Computed values

| crystal | case | functional | remark | result |
|---|---|---|---|---|
| amorphous SiO2 with 4.1×10¹⁴ OH/cm² | reaction [C5H13O2Si]* + Ru(chd)(CO)3 → [C5H13O2Si]Ru(chd)(CO)2* + CO (Ru(chd)(CO)3 = tricarbonyl(1,3-cyclohexadiene)ruthenium) at a full inhibitor layer of trimethoxy(propyl)silane (bound by Si(nPr)(OMe)3 + H* → SiC5H13O2* + CH4O; 2.8 per nm²), 1.45 nm² cell, gas at 10 Pa | transition-state theory on HSE06-D3(BJ)//r2SCAN+rVV10 | not checked against measurements; an unconfirmed saddle; one patch of a glass that a learned potential made; the slab has a lower form; with estimated vibrations | log10(r_net / s⁻¹) per site at 150 °C, competing reactions neglected -18.3; log10(r_net / s⁻¹) per site at 250 °C, competing reactions neglected -14.9; log10(r_net / s⁻¹) per site at 350 °C, competing reactions neglected -12.5 |
| pristine W(110) | reaction MoCl5 → MoCl4* + Cl* at a full inhibitor layer of aniline (bound by aniline → C6H6N* + ½ H2; 2.0 per nm²), 1.48 nm² cell, gas at 10 Pa | transition-state theory on rev-vdW-DF2//r2SCAN+rVV10 | not checked against measurements; an unconfirmed saddle; its electronic state is in doubt; other bonds change too; with estimated vibrations | log10(r_net / s⁻¹) per site at 250 °C, competing reactions neglected 4.1; log10(r_net / s⁻¹) per site at 400 °C, competing reactions neglected 4.1; log10(r_net / s⁻¹) per site at 550 °C, competing reactions neglected 4.0 |
| pristine Co(0001) | reaction Hf(NMe2)4 → C8H23HfN4* + H* (by C-H scission; Hf(NMe2)4 = tetrakis(dimethylamido)hafnium) at a full inhibitor layer of bis(dimethylamino)dimethylsilane (bound by SiMe2(NMe2)2 → SiC6H17N2* + ½ H2; 0.7 per nm²), 1.47 nm² cell, gas at 10 Pa | transition-state theory on rev-vdW-DF2//r2SCAN+rVV10 | not checked against measurements; assumes that the H is carried off; with estimated vibrations | log10(r_net / s⁻¹) per site at 150 °C, competing reactions neglected -3.9; log10(r_net / s⁻¹) per site at 250 °C, competing reactions neglected -4.0; log10(r_net / s⁻¹) per site at 350 °C, competing reactions neglected -4.2 |
| amorphous TiO2 with 4.1×10¹⁴ OH/cm² | reaction O-H* + HfCl4 → O-HfCl3* + HCl at a full inhibitor layer of (dimethylamino)trimethylsilane (bound by SiMe3(NMe2) + H* → SiC3H9* + C2H7N; 3.4 per nm²), less one molecule per cell,, 1.46 nm² cell, gas at 10 Pa | transition-state theory on optB88-vdW//r2SCAN+rVV10 | not checked against measurements; one patch of a glass that a learned potential made; with estimated vibrations | log10(r_net / s⁻¹) per site at 150 °C, competing reactions neglected 3.5; log10(r_net / s⁻¹) per site at 250 °C, competing reactions neglected 4.1; log10(r_net / s⁻¹) per site at 350 °C, competing reactions neglected 4.0 |
| pristine Ru(0001) | reaction Hf(NO3)4 → HfN4O12* (with its ring open) at a full inhibitor layer of butanethiol (bound by BuSH → C4H9S* + ½ H2; 5.7 per nm²), 1.57 nm² cell, gas at 10 Pa | transition-state theory on optB88-vdW//r2SCAN+rVV10 | not checked against measurements; a product has no bond to the surface, and might desorb; an unconfirmed saddle; the adsorbed precursor is ionized, so this holds only at about one per cell; the inhibitors move aside, over an unknown barrier; with estimated vibrations | log10(r_net / s⁻¹) per site at 150 °C, competing reactions neglected -22.2; log10(r_net / s⁻¹) per site at 250 °C, competing reactions neglected -18.4; log10(r_net / s⁻¹) per site at 350 °C, competing reactions neglected -15.7 |
| amorphous HfO2 with 6.7 OH per nm² | reaction MoCl5 → MoCl4* + Cl* at a full inhibitor layer of aniline (bound by aniline + OH* → C6H6N* + H2O; 4.2 per nm²), 1.19 nm² cell, gas at 10 Pa | transition-state theory on optB88-vdW//r2SCAN+rVV10 | not checked against measurements; a surface atom is drawn up, over an unknown barrier; an unconfirmed saddle; one patch of a glass that a learned potential made; the adsorbed precursor is ionized, so this holds only at about one per cell; the product can fall back, so it assumes a further step that takes 1 s; with estimated vibrations | log10(r_net / s⁻¹) per site at 250 °C, competing reactions neglected -14.2; log10(r_net / s⁻¹) per site at 400 °C, competing reactions neglected -14.1; log10(r_net / s⁻¹) per site at 550 °C, competing reactions neglected -14.1 |
| amorphous Si3N4 with 4.3 NH2 and 4.3 NH per nm², carrying the product of Mo(C6H6)2 → Mo(C6H6)* + C6H6 | reaction Mo(C6H6)* + H2 → MoH(C6H6·H)*, 1.16 nm² cell, gas at 10 Pa | transition-state theory on r2SCAN+rVV10 | not checked against measurements; a lower path may exist; includes a rearrangement of the surface; its edge-sharing tetrahedra may be unusually reactive; its electronic state is in doubt; one patch of a glass that a learned potential made; the adsorbed molecule has a nearly broken bond; the precursor's own reaction is doubtful; the product can fall back, so it assumes a further step that takes 1 s; the slab has a lower form; with estimated vibrations | log10(r_net / s⁻¹) per site at 150 °C, competing reactions neglected -12.5; log10(r_net / s⁻¹) per site at 250 °C, competing reactions neglected -12.1; log10(r_net / s⁻¹) per site at 350 °C, competing reactions neglected -11.8; log10(r_net / s⁻¹) per site at 450 °C, competing reactions neglected -11.6 |
| bare C54 TiSi2(001) surface | reaction Ru(cymene)(chd) → Ru(chd)* + cymene* (Ru(cymene)(chd) = (1,3-cyclohexadiene)(p-cymene)ruthenium), 1.57 nm² cell, gas at 10 Pa | transition-state theory on optB88-vdW//r2SCAN+rVV10 | r2SCAN+rVV10 missed its lab check on sticking probabilities; a by-product's leaving isn't counted; a higher saddle may lie on the way; a lower path may exist; its electronic state is in doubt; other bonds change too; the adsorbed molecule has a nearly broken bond; the product can fall back, so it assumes a further step that takes 1 s; the saddle covers only part of the step; the saddle may be that of another motion; the slab has a lower form; with estimated vibrations | log10(r_net / s⁻¹) per site at 150 °C, competing reactions neglected 4.1; log10(r_net / s⁻¹) per site at 250 °C, competing reactions neglected 4.1; log10(r_net / s⁻¹) per site at 350 °C, competing reactions neglected 4.1; log10(r_net / s⁻¹) per site at 450 °C, competing reactions neglected 4.0 |
| hydroxylated ZrO2(-111) in the monoclinic phase, with 4.5 bridging OH/nm² | reaction O-[C4H12NSi]* + MoO2Cl2 → O-MoOCl2(O[C4H12NSi])* at a full inhibitor layer of bis(dimethylamino)dimethylsilane (bound by SiMe2(NMe2)2 + H* → SiC4H12N* + C2H7N; 2.3 per nm²), less one molecule per cell,, 1.33 nm² cell, gas at 10 Pa | transition-state theory on rev-vdW-DF2//r2SCAN+rVV10 | not checked against measurements; other bonds change too; the product can fall back, so it assumes a further step that takes 1 s; with estimated vibrations | log10(r_net / s⁻¹) per site at 250 °C, competing reactions neglected -17.7; log10(r_net / s⁻¹) per site at 400 °C, competing reactions neglected -13.7; log10(r_net / s⁻¹) per site at 550 °C, competing reactions neglected -11.9 |
| Cu2O(100) with 5.6 bridging OH per nm² (a model of copper's native oxide) | reaction Ru(EtCp)(NC4H4) → Ru(NC4H4)* + EtCp* (Ru(EtCp)(NC4H4) = (ethylcyclopentadienyl)(pyrrolyl)ruthenium), 1.43 nm² cell, gas at 10 Pa | transition-state theory on optB88-vdW//r2SCAN+rVV10 | r2SCAN+rVV10 missed its lab check on sticking probabilities; the product can fall back, so it assumes a further step that takes 1 s; with estimated vibrations | log10(r_net / s⁻¹) per site at 150 °C, competing reactions neglected -28.4; log10(r_net / s⁻¹) per site at 250 °C, competing reactions neglected -25.1; log10(r_net / s⁻¹) per site at 350 °C, competing reactions neglected -23.4; log10(r_net / s⁻¹) per site at 450 °C, competing reactions neglected -22.1 |
| pristine Mo(110) | reaction MoO2Br2 → MoBr* + O* + O* + Br* (in which further bonds part too), 1.12 nm² cell, gas at 10 Pa | transition-state theory on r2SCAN+rVV10 | this method missed its lab check on sticking probabilities; an upper limit; no saddle was found; other bonds change too; the adsorbed molecule has a nearly broken bond | log10(r_net / s⁻¹) per site at 150 °C, competing reactions neglected 4.2; log10(r_net / s⁻¹) per site at 250 °C, competing reactions neglected 4.1; log10(r_net / s⁻¹) per site at 350 °C, competing reactions neglected 4.1; log10(r_net / s⁻¹) per site at 450 °C, competing reactions neglected 4.1 |
| pristine Pt(111) | reaction [C6H15O3Si]* + MoO2Cl2 → Cl* + [C6H15O3Si]MoO2Cl* at a full inhibitor layer of trimethoxy(propyl)silane (bound by Si(nPr)(OMe)3 → SiC6H15O3* + ½ H2; 1.8 per nm²), 1.67 nm² cell, gas at 10 Pa | transition-state theory on optB88-vdW//r2SCAN+rVV10 | not checked against measurements; from a constrained structure, not a true saddle; the product can fall back, so it assumes a further step that takes 1 s; the top may be a constrained point on the way into the layer; with estimated vibrations | log10(r_net / s⁻¹) per site at 250 °C, competing reactions neglected -7.0; log10(r_net / s⁻¹) per site at 400 °C, competing reactions neglected -8.3; log10(r_net / s⁻¹) per site at 550 °C, competing reactions neglected -9.2 |
| amorphous Al2O3 with 7.2 OH per nm² | reaction MoCl5 → MoCl4* + Cl* at a full inhibitor layer of hexafluoroacetylacetone (enol) (bound by Hhfac + OH* → C5HO2F6* + H2O; 2.7 per nm²), less one molecule per cell,, 1.11 nm² cell, gas at 10 Pa | transition-state theory on optB88-vdW//r2SCAN+rVV10 | not checked against measurements; in the adsorbed product the ligand only bridges to the surface; one patch of a glass that a learned potential made; the product can fall back, so it assumes a further step that takes 1 s; the slab has a lower form; with estimated vibrations | log10(r_net / s⁻¹) per site at 250 °C, competing reactions neglected -10.2; log10(r_net / s⁻¹) per site at 400 °C, competing reactions neglected -11.0; log10(r_net / s⁻¹) per site at 550 °C, competing reactions neglected -11.5 |
| clean TiN(100) surface | reaction Ru(EtCp)2 → C14H17Ru* + H* (by C-H scission, on the surface's metal atoms; Ru(EtCp)2 = bis(ethylcyclopentadienyl)ruthenium) at a full inhibitor layer of trimethoxy(phenyl)silane (bound by SiPh(OMe)3 → SiC8H11O2* + CH3O*; 1.1 per nm²), less one molecule per cell,, 1.78 nm² cell, gas at 10 Pa | transition-state theory on rev-vdW-DF2//r2SCAN+rVV10 | not checked against measurements; assumes that the H is carried off; from a constrained structure, not a true saddle; other bonds change too; with estimated vibrations | log10(r_net / s⁻¹) per site at 150 °C, competing reactions neglected -0.8; log10(r_net / s⁻¹) per site at 250 °C, competing reactions neglected -0.8; log10(r_net / s⁻¹) per site at 350 °C, competing reactions neglected -0.8 |
| Si0.5Ge0.5(100)-(2×1), with one H on each dimer atom | reaction Si2H6 → SiH2(SiH3)* + H* (opening one of the surface's Si-Ge bonds), 1.22 nm² cell, gas at 10 Pa | transition-state theory on optB88-vdW//r2SCAN+rVV10 | r2SCAN+rVV10 missed its lab check on sticking probabilities; one random arrangement of the alloy; with estimated vibrations | log10(r_net / s⁻¹) per site at 150 °C, competing reactions neglected -16.2; log10(r_net / s⁻¹) per site at 250 °C, competing reactions neglected -12.8; log10(r_net / s⁻¹) per site at 350 °C, competing reactions neglected -10.5; log10(r_net / s⁻¹) per site at 450 °C, competing reactions neglected -9.0 |
| bare cubic TaN(100), distorted | reaction MoO2Cl2 → MoO2Cl* + Cl*, 1.54 nm² cell, gas at 10 Pa | transition-state theory on rev-vdW-DF2//r2SCAN+rVV10 | this method missed its lab check on sticking probabilities; a higher saddle may lie on the way; a structure isn't fully relaxed; its electronic state is in doubt; the ideal slab's distortion is peculiar to this cell; the product can fall back, so it assumes a further step that takes 1 s; the product is barely a minimum; the saddle may be that of another motion | log10(r_net / s⁻¹) per site at 150 °C, competing reactions neglected -10.0; log10(r_net / s⁻¹) per site at 250 °C, competing reactions neglected -8.0; log10(r_net / s⁻¹) per site at 350 °C, competing reactions neglected -6.7; log10(r_net / s⁻¹) per site at 450 °C, competing reactions neglected -5.7 |